{"compound": "SiMe3Cl adsorbed on amorphous SiO2 with 4.1 F per nm²", "system": "coverage 0.69 per nm², intact", "method": "HSE06-D3//r2SCAN+rVV10", "remark": "not checked against measurements; one small patch, and a learned potential made the glass; the surface is metastable, as it has a lower form", "adsorption energy (negative if bound) [eV]": -0.66}